Calculated properties

amorphous InGaZnO_x (In/Ga/Zn molar ratio 3/2/1), O atom (bonded to 2 In and 1 Ga; 2.80 Å from the defect) at an O vacancy (charge 0; the missing O was bonded to 1 In and 2 Ga; nearest metals Ga at 1.5 Å, Ga at 1.7 Å, In at 2.7 Å, Ga at 3.3 Å and Zn at 3.6 Å); r2SCAN (remark: not checked against measurements; a learned potential made the glass; with the core hole its sign may differ); initial-state O 1s binding-energy shift (relative to its element's mean in the defect-free film) 0.00 eV; initial-state O 1s binding-energy shift (relative to the same atom without the defect) -0.09 eV
a (111) superlattice of rock-salt MgO and ZnO, 1 and 1 cation planes in turn, stress-free, space group R-3m, pseudocubic axes a ≤ b ≤ c, single domain at 0 K and fixed strain; LDA (remark: not checked against measurements; r2SCAN+rVV10 misses the rise in permittivity seen in real (Be,Mg)O films); mean static permittivity 15.3; static permittivity normal to the layers 13.6; static permittivity along a 15.3; static permittivity along b 15.3; static permittivity along c 15.3
amorphous InGaZnO_x (In/Ga/Zn molar ratio 1/3/6), Ga atom (with a share of the trapped electrons; neighbours O at 1.91, 1.93 and 1.96 Å; nearest metal Zn at 2.55 Å; 1.65 Å from the defect) at an O vacancy with one H 2.5 Å away (charge -1; as H on metal; the missing O was bonded to 1 Ga and 2 Zn; the metals nearest to the vacant site are Zn at 1.3 Å, Ga at 1.7 Å, Ga at 2.8 Å, Zn at 2.9 Å and Zn at 3.4 Å); LAK ΔSCF on r2SCAN geometries (remark: not checked against measurements; a learned potential made the glass; metals trap two of the electrons, and in HSE06 such forms are almost never as stable as charge +1; without the cell's charged background, about 0.2 eV higher per unit of positive charge); core-level Ga 2p binding-energy shift (relative to its element's mean in the defect-free film) -0.48 eV
an O vacancy near the interface of monoclinic HfO2(001) on amorphous SiO2, 2.0 Å into the amorphous SiO2 from interface 1; HISS (remark: one site in one model; shallow levels aren't counted; a nearby site is lower; a lower state of another sort isn't counted); stable charge with the Fermi level at the VBM of monoclinic HfO2 2 e; stable charge with the Fermi level at the CBM of monoclinic HfO2 0.00 e
reaction of the silicon oxynitride model cluster Si(OSiH3)3-NHSiH3 with H3PO4 and H3O⁺ in water to break the Si–N bond, associative reaction path, 1 M etchant as a preformed complex, 3 added explicit waters; r2SCAN-D4/SMD//B3LYP-D4 (remark: this method missed its lab check); Gibbs energy of the reactant complex relative to the separated reactants (25 °C) 36.6 kJ/mol; Gibbs energy of the first transition state relative to the separated reactants (Si-O forms, 25 °C) 46.3 kJ/mol; Gibbs energy of the intermediate relative to the separated reactants (adduct, 25 °C) 15.2 kJ/mol; Gibbs energy of the second transition state relative to the separated reactants (Si-N breaks, 25 °C) 26.7 kJ/mol; Gibbs energy of the product complex relative to the separated reactants (25 °C) -36.0 kJ/mol
CH3CH2CH3* → CH3CHCH3* + H* on W(110); harmonic transition-state theory on RPBE//rev-vdW-DF2; log10 of the backward rate constant in s⁻¹ (300 °C, per site at unit coverages) 5.9; log10 of the reaction probability per collision from the gas (300 °C) -11.6
amorphous InGaZnO_x (In/Ga/Zn molar ratio 3/1/1), O atom (bonded to 3 In; 2.80 Å from the defect) at an O vacancy holding two H (charge 0; as two H on metals; the missing O was bonded to 1 In and 2 Ga; nearest metals Ga at 2.0 Å, Ga at 2.2 Å, In at 2.7 Å, In at 3.4 Å and In at 3.6 Å); LAK on r2SCAN geometries (remark: such values missed their lab check; a learned potential made the glass); quadrupole coupling C_Q of ¹⁷O 3.96 MHz
monoclinic HfO2 (P21/c, No. 14), W substitutional on Hf adjacent to interstitial O, charge -1, spin 1/2, about C1 symmetry, nucleus: W with 8 O at 1.96 to 2.33 Å, part of the defect and with the most spin; PBEsol on HSE06 geometries (remark: transition-metal guests' couplings missed their lab check; the orbital term is left out, and may be large; the isotropic part lacks core polarization); axial ¹⁸³W hyperfine coupling b (A∥ = a + 2b) 32.1 MHz
Si0.5Ge0.5(100)(2×1) with two H per dimer (one on each atom), etch step (*Si)GeH3 → *SiH + GeH2(g) (GeH2 leaving; once the site has reacted with 2 H2), 1.22 nm² cell, at the germanium atom that initially has bonds of 1.53, 1.53 and 1.54 Å to hydrogen and 2.40 Å to silicon and loses the 1.53 and 2.40 Å bonds; HSE06-D3(BJ)//r2SCAN+rVV10 (remark: its k-points omit Γ, so the gap may be too wide; one random arrangement of the alloy); computed gap of the thin slab with its surface states (before the step) 2.21 eV; highest occupied level of the slab (before the step, relative to vacuum) -5.32 eV; lowest unoccupied level of the slab (before the step, relative to vacuum) -3.11 eV
Mo(PhMe)2 adsorbed on Mo(110) precovered with 9.1 NH per nm², 1.75 nm² surface supercell; r2SCAN+rVV10//rev-vdW-DF2 (remark: the same calculation in rev-vdW-DF2 missed its lab check on clean surfaces; the layer has a lower arrangement that the search missed); adsorption energy (negative if bound) -1.19 eV; change in adsorption energy from the clean surface (positive if weaker) 1.15 eV
GaAs, Cu substitutional on Ga adjacent to a N substitutional on As, charge -2, C3v symmetry, local vibrational mode: the highest of 2, 2-fold degenerate; r2SCAN; isotope shift of the harmonic wavenumber (¹⁵N in place of ¹⁴N at the defect's N) -16.5 cm-1
cubic Y2O3 (Ia-3), Sc on Y's site, charge +1, spin 1/2, on the Y site with 6 O at a mean 2.28 Å, about C1 symmetry, nucleus: Y with 6 O at 2.22 to 2.34 Å, 2.34 Å from the atom with the most spin; r2SCAN on HSE06 geometries; net spin on the atom (in its Voronoi cell) -0.011 electrons
amorphous indium gallium oxide with an atomic In:Ga ratio of 3:1, metal with a share of the trapped electrons at interstitial H (charge -1; with two electrons trapped on metals); HSE06 ΔSCF on r2SCAN geometries (remark: not checked against measurements; a learned potential made the glass; without the cell's charged background, about 0.2 eV higher per unit of positive charge; some sites may ionize in a larger cell; some sites aren't minima in HSE06; some sites include a lasting rearrangement of the glass; most sites are probably less stable than at charge +1); core-level Ga 2p binding-energy shift (relative to its element's mean in the defect-free film, mean over 8 sites where that is Ga) -0.50 eV; core-level Ga 2p binding-energy shift (relative to its element's mean in the defect-free film, lowest of 8 sites where that is Ga) -0.99 eV; core-level Ga 2p binding-energy shift (relative to its element's mean in the defect-free film, highest of 8 sites where that is Ga) -0.16 eV
ZrSi2 (Cmcm), Fe migration by the interstitial mechanism, axes c < a < b; r2SCAN (remark: not checked against measurements); migration barrier (within the (010) plane) 3.85 eV; upper bound on the migration barrier (in all three dimensions) 5.43 eV; solution energy at the highest saddle (against bulk Fe) 3.18 eV
wurtzite AlN (P63mc), Mn on Al's site, charge 0, spin 2, about C3v symmetry, nucleus: N with 3 Al at 1.86 to 1.89 Å and 1 Mn at 1.99 Å, 1.99 Å from the atom with the most spin, mean of 3 alike; PBEsol on HSE06 geometries; isotropic ¹⁴N hyperfine coupling a 1.48 MHz; axial ¹⁴N hyperfine coupling b (A∥ = a + 2b) -0.67 MHz; quadrupole coupling eQVzz/h of ¹⁴N 0.61 MHz; net spin on the atom (in its Voronoi cell) 0.101 electrons
S-substituted GaP (F-43m, 3.12% S occupancy on the P site, 7.7×10²⁰ cm⁻³), neutral dopants arranged periodically, fixed undoped r2SCAN cell, without spin-orbit interaction; TASK on r2SCAN geometries (remark: the same calculation in HSE06 missed its lab check); computed change in the band gap on doping (between the host-like band edges) 0.002 eV
amorphous Al3O3N, reaction Al-N + HCl → Al-Cl + H-N of one molecule with one Al-N bond, lowest found in a search over such bonds; rev-vdW-DF2 on r2SCAN+rVV10 geometries (remark: the same calculation in r2SCAN+rVV10 missed its lab check on reaction energies; a learned potential made the glass; the search is unsure in glasses with a metal; includes a lasting rearrangement of the glass); reaction energy (from the free gas and the empty glass, negative if favourable) 0.09 eV
cubic SrTiO3 (Pm-3m) doped with Sn on 3.7% of the Ti sites (6.2×10²⁰ cm⁻³), neutral dopants arranged periodically, fixed undoped r2SCAN cell, without spin-orbit interaction; LAK on r2SCAN geometries (remark: not checked against measurements; forms that distort the whole host were lower); number of free carriers per dopant in the host's bands 0.00
reaction 5 Ni(dmap)2(g) + 13 Al(C2H5)3(g) → Ni5Al3(s) + 10 Al(C2H5)2(dmap)(g) + 19/2 C2H4(g) + 19/2 C2H6(g), dmap: 1-dimethylamino-2-propoxide; CCSD(T) with measured sublimation enthalpies and rev-vdW-DF2's formation energy of the solid; reaction enthalpy at 298 K -22.96 eV
Ru(CO)5 on the (0001) surface of ruthenium precovered with 7.5 CO species per nm², 1.59 nm² surface supercell; rev-vdW-DF2 (remark: a ligand is bound by another atom than usual; an adsorbed state may be short-lived); shortest bond from adsorbate Ru to surface Ru 2.70 Å; shortest bond from adsorbate C to surface Ru 1.96 Å; shortest bond from adsorbate O to surface Ru 2.21 Å; longest Ru-O bond length within the adsorbate 2.30 Å; longest C-O bond length within the adsorbate 1.23 Å; longest Ru-C bond length within the adsorbate 2.47 Å
reaction Ti(N(CH3)2)3(Cp)* → Ti(N(CH3)2)3* + (Cp)* on N/Ti-terminated TiN(100); harmonic transition-state theory on optB88-vdW//rev-vdW-DF2 (remark: the same calculation in rev-vdW-DF2 missed its lab check on barriers; the saddle is mainly another motion than the bond's breaking); log10 of the forward rate constant in s⁻¹ (200 °C) 7.6; log10 of the forward rate constant in s⁻¹ (300 °C) 8.7; log10 of the forward rate constant in s⁻¹ (400 °C) 9.4; log10 of the backward rate constant in s⁻¹ (300 °C, per site at unit coverages) -5.0; log10 of the reaction probability per collision from the gas (300 °C) -1.9
amorphous InGaZnO_x (In/Ga/Zn molar ratio 2/1/2), O atom (of those within 4 Å) whose 1s level changes most at an O vacancy holding one H (charge -1; with two electrons trapped on metals); r2SCAN (remark: such values missed their lab check; a learned potential made the glass; most sites may ionize in a larger cell; some sites aren't minima in HSE06; some sites include a lasting rearrangement of the glass; most sites are probably less stable than at charge +1); size of the quadrupole coupling C_Q of ¹⁷O (mean over the 3 sites where it's bonded to 1 In and 2 Zn) 3.51 MHz; size of the quadrupole coupling C_Q of ¹⁷O (mean over the 3 sites where it's bonded to 1 In and 3 Zn) 3.00 MHz
zircon-type ZrSiO4, La substitutional on Zr, charge 0, spin 1/2, about C1 symmetry, nucleus: Zr with 8 O at 2.05 to 2.31 Å, 2.11 Å from the atom with the most spin; DD-PBE0 on HSE06 geometries (remark: the defect's images may have set the spin's place; the isotropic part lacks core polarization); axial ⁹¹Zr hyperfine coupling b (A∥ = a + 2b) 0.47 MHz
amorphous gallium zinc oxide with an atomic Ga:Zn ratio of 2:1, O atom (neighbours Ga at 1.82 Å (which has 4 O), Ga at 1.83 Å (4 O), Zn at 2.02 Å (4 O); 2.28 Å from the defect) at an O vacancy (charge +2; the missing O was bonded to 3 Ga; nearest metals Ga at 2.3 Å, Ga at 2.4 Å, Ga at 2.7 Å, Zn at 2.9 Å and Ga at 3.1 Å), broadening = 1 eV, energy calibrated to expt. ZnO peak; r2SCAN with a full core hole (remark: such values missed their lab check; a learned potential made the glass; includes a lasting rearrangement of the glass); onset of the O K-edge absorption (where the cross-section reaches 0.25 Mb) 532.76 eV; centroid of the O K-edge absorption (over 528 to 548 eV) 538.82 eV; peak energy of the O K-edge absorption (1st of 4 peaks) 535.5 eV; peak energy of the O K-edge absorption (2nd of 4 peaks) 538.6 eV; peak energy of the O K-edge absorption (3rd of 4 peaks) 541.7 eV; peak energy of the O K-edge absorption (4th of 4 peaks) 546.6 eV
amorphous In-Ga-Zn oxide (In:Ga:Zn = 2:1:1), O atom (neighbours Ga at 1.94 Å (which has 5 O), Zn at 2.04 Å (4 O), Zn at 2.13 Å (4 O), In at 2.16 Å (4 O); 2.65 Å from the defect) at an O vacancy (charge 0; the missing O was bonded to 3 In and 1 Zn; nearest metals In at 1.8 Å, In at 2.0 Å, Zn at 2.1 Å, In at 2.6 Å and Ga at 3.3 Å); LAK with a full core hole on r2SCAN geometries (remark: such values missed their lab check; a learned potential made the glass); shift of the onset of the O K-edge absorption (relative to the same atom without the defect) -0.48 eV; shift of the centroid of the O K-edge absorption (relative to the same atom without the defect) -0.15 eV
Si2H6 adsorbed on the Si-terminated Mo3Si(110) surface pre-covered by 7.4 Br nm⁻², 1.35 nm² surface supercell; RPBE//rev-vdW-DF2 (remark: a rough estimate, and no saddle; the path's top lies elsewhere); energy to press the molecule through the layer, relative to the gas 2.06 eV
hydrogen adatom on iridium (110); transition-state theory on r2SCAN+rVV10 with PBEsol's prefactor (remark: this method missed its lab check on barriers; the program warned about an electronic state; the slab's magnetism may be an artefact; only a scale, as the barrier is under 3 kT); rate per path of hopping in the easiest direction (250 °C) 1e+12 s⁻¹; rate per path of hopping in the easiest direction (400 °C) 2.1e+12 s⁻¹
amorphous SiO2 with 1.4 free OH per nm², etch step (*O)2Si(OH)2 + H2O(g) + H2O(g) → (*O)Si(OH)3 + *OH + H2O(g) (H2O breaking the Si-O back bond, with a second H2O as the proton's relay; once the site has reacted with 1 H2O), at the Si that starts bonded to O at 1.61, O at 1.63, O at 1.63 and O at 1.64 Å, whose 1.61 Å bond breaks, 1.45 nm² cell; HSE06-D3(BJ)//r2SCAN+rVV10 with a ωB97M-V cluster correction (remark: not checked against measurements; one patch of a glass that a learned potential made; one site of one small amorphous model; the surface is metastable, as it has a lower form); co-adsorption energy of both molecules before reaction (negative if bound) -2.18 eV; reaction energy (from the separated reactants to the separated products) -0.42 eV; reaction energy (from the separated reactants to the adsorbed products, before desorption) -0.84 eV
F-terminated amorphous Al2O3 (7.2 F nm⁻²), O atom (bonded to H and O, and to Al of the surface) of intact adsorbed H2O2, adsorbed at a surface density of 0.90 × 10¹⁴ per cm²; PBEsol ΔSCF on r2SCAN+rVV10 geometries (remark: its lab check passed, but had no case like this; one small patch, and a learned potential made the glass; the surface is metastable, as it has a lower form; a bond of the surface opens; less sure, as electrons probably drifted into a level that the hole pulls down); core-level O 1s binding energy (from the vacuum level of the adsorbate-free surface, calibrated to one measured line) 542.31 eV; core-level O 1s binding-energy shift (relative to the substrate's own line) 4.57 eV
amorphous gallium zinc oxide with an atomic Ga:Zn ratio of 1:2, O atom (bonded to 1 Ga and 3 Zn; 2.91 Å from the defect) at an O vacancy with one H 2.1 Å away (charge +1; as H on metal; the missing O was bonded to 3 Ga; the metals nearest to the vacant site are Ga at 1.9 Å, Ga at 2.2 Å, Ga at 2.4 Å, Zn at 2.6 Å and Zn at 2.7 Å); r2SCAN (remark: not checked against measurements; a learned potential made the glass; without the cell's charged background, about 0.2 eV higher per unit of positive charge; with the core hole its sign may differ); initial-state O 1s binding-energy shift (relative to its element's mean in the defect-free film) 0.32 eV; initial-state O 1s binding-energy shift (relative to the same atom without the defect) 0.23 eV
gaseous RuCp(allyl), name: (allyl)(cyclopentadienyl)ruthenium; binary-encounter-Bethe (BEB) theory on G0W0 levels//ωB97X-D3(BJ) (remark: not checked against measurements); electron-impact ionization rate coefficient (Maxwellian electrons, kT = 2 eV) 2.1e-15 m³/s; electron-impact ionization rate coefficient (Maxwellian electrons, kT = 3 eV) 1.1e-14 m³/s; electron-impact ionization rate coefficient (Maxwellian electrons, kT = 5 eV) 5.5e-14 m³/s; electron-impact ionization rate coefficient (Maxwellian electrons, kT = 10 eV) 2.3e-13 m³/s
oxidation of Si(OSiH3)(OH)2-CH3 (a cluster model of low-k organosilicate glass, OSG) at the Si-C bond by H2O2 in the presence of F⁻ in water, stepwise oxidation mechanism, with 3 additional explicit waters, etchant as a preformed complex at 1 M; LC-ωPBE-D3(BJ)/SMD//B3LYP-D4 (remark: this method missed its lab check; the change with temperature is unreliable); log10 of the Eyring rate per bond in s⁻¹ (80 °C, 1 mol/L of preassociated etchant) -14.8